Computed values

LDA predicts that a neutral Ni-on-Pt antisite (Ni$_\text{Pt}$) in Ni$_2$PdPtSi$_2$ (P4mm, #99) (supercell of 24 atoms) has a density of states within about 0.4 eV of the Fermi level of 0.216 states/eV per atom.
HISS predicts that ordered Ta$_{0.6}$Nb$_{0.4}$N (P-6m2, #187) has a density of states within about 0.4 eV of the Fermi level of 0.026 states/eV per atom.